DFT results

Task: estimate the r²SCAN result for orthorhombic ordered LaGa<sub>0.5</sub>Al<sub>0.5</sub> (space group Amm2).
Answer: elastic constant (C44) 16.0 GPa, elastic constant (C55) 1.8 GPa and elastic constant (C66) 48.4 GPa

Task: estimate the r²SCAN+rVV10 result for tetragonal BiCa<sub>2</sub>Sr<sub>2</sub>SbO (space group I4mm).
Answer: elastic constant (C11) 98.7 GPa, elastic constant (C12) 31.4 GPa, elastic constant (C13) 23.3 GPa, elastic constant (C33) 88.1 GPa, elastic constant (C44) 28.2 GPa and elastic constant (C66) 51.9 GPa